Task: estimate the rev-vdW-DF2//r²SCAN+rVV10 result for bare Mo(100) following chlorine adsorption, 10.1 × 10¹⁴ cm⁻² Cl added (in-plane supercell area: 0.79 nm2) (remark: r2SCAN+rVV10 missed its lab check on level shifts; r2SCAN+rVV10's magnetism here may be an artefact).
Answer: E_vac − E_F 5.29 eV and work function shift with respect to the unmodified surface 0.93 eV